We ran PBEsol on Rb3RhClF5 (Cm) (remark: doubtful: the cell and its end members may not have kept one structure) and found that its ΔH_mix relative to Rb3RhCl6 (P-3m1) and Rb3RhF6 (P-3m1) is 4.928 meV/atom.
When Rb3RhCl5F (Cm) is calculated with HSE06 (remark: doubtful: the cell and its end members may not have kept one structure), the ΔH_mix relative to Rb3RhCl6 (P-3m1) and Rb3RhF6 (P-3m1) is 6.329 meV/atom.